Simulation summary

1. reaction RuO(PhEt)* → Ru(PhEt)* + O* on Ru(10-15), PhEt: ethylbenzene: RPBE//rev-vdW-DF2 (remark: the barrier may be too low, as DFT didn't follow the whole path) transition-state energy relative to the adsorbed reactant 0.31 eV
2. the reaction CH3* → CH2* + H* on Mo(321): r²SCAN+rVV10//rev-vdW-DF2 (remark: the same calculation in rev-vdW-DF2 missed its lab check) transition-state energy relative to the adsorbed reactant 0.75 eV
3. Rh(C2H4)(PF3)2* → Rh(PF3)2* + C2H4* on Rh(111): RPBE//rev-vdW-DF2 transition-state energy relative to the adsorbed reactant 0.28 eV
4. formation of cyclo[CH2CH2CH2CH2CH2CH2CHCH]* and H* from cyclo[CH2CH2CH2CH2CH2CH2CH2CH]* on the Ir(111) facet: r²SCAN+rVV10//rev-vdW-DF2 (remark: the same calculation in rev-vdW-DF2 missed its lab check) transition-state energy relative to the adsorbed reactant 0.37 eV
5. the reaction PF2* → PF* + F* on Al/Ir-terminated IrAl(110): r²SCAN+rVV10//rev-vdW-DF2 (remark: the same calculation in rev-vdW-DF2 missed its lab check; the saddle has no imaginary mode on a rigid slab; an earlier saddle may be higher) transition-state energy relative to the adsorbed reactant 0.53 eV
6. chlorine transfer from adsorbed CH3Cl to the Si-terminated (10-11) surface of hexagonal MoSi2 to form adsorbed CH3: optB88-vdW//rev-vdW-DF2 (remark: the same calculation in rev-vdW-DF2 missed its lab check) transition-state energy relative to the adsorbed reactant 0.97 eV, TS energy vs. gas-phase reactant 0.57 eV
7. loss of one H atom from adsorbed CH2CHCH2 to the surface, forming CH2CHCH* and H*, on Si-terminated NiSi2(111): RPBE//rev-vdW-DF2 transition-state energy relative to the adsorbed reactant 1.52 eV